DFT results

monoclinic Ba2PSbZn (P2_1/m) by r²SCAN => binding energy E_b of the Frohlich hole polaron 17 meV, binding energy E_b of the Frohlich electron polaron 22 meV
tetragonal As4CdIn2Si (I-42m) by r²SCAN => binding energy E_b of the Frohlich hole polaron 7 meV, binding energy E_b of the Frohlich electron polaron 2 meV
chalcopyrite BeP2Sn by r²SCAN => binding energy E_b of the Frohlich hole polaron 8 meV, binding energy E_b of the Frohlich electron polaron 9 meV
HfZrO4 (P21) by r²SCAN => binding energy E_b of the Frohlich hole polaron 257 meV, binding energy E_b of the Frohlich electron polaron 272 meV
tetragonal O4VY (I4_1/amd) by r²SCAN => binding energy E_b of the Frohlich hole polaron 364 meV, binding energy E_b of the Frohlich electron polaron 174 meV
tetragonal Ag2MgS4Sn (I-4) by r²SCAN => binding energy E_b of the Frohlich hole polaron 35 meV, binding energy E_b of the Frohlich electron polaron 17 meV
orthorhombic B2Se6Sr (Cmc2_1) by r²SCAN => binding energy E_b of the Frohlich hole polaron 47 meV, binding energy E_b of the Frohlich electron polaron 32 meV
cubic Pb7SnTe8 (Fm-3m) by r²SCAN => binding energy E_b of the Frohlich hole polaron 5 meV, binding energy E_b of the Frohlich electron polaron 7 meV